Simulation summary

| Compound | Space group | Functional | Position of the strongest infrared absorption band [cm^-1] | Intensity of the strongest IR band [km/mol] | Combined IR intensity of all vibrational modes [km/mol] | Highest infrared-active longitudinal optical mode frequency [cm^-1] |
|---|---|---|---|---|---|---|
| Ag2CuMnO4 | P2/m | r²SCAN+U and HSE06 | 469 | 1474 | 4882 | 712 |
| BaB2Se6 | Cmce | DFT-r2SCAN | 554 | 667 | 1631 | 648 |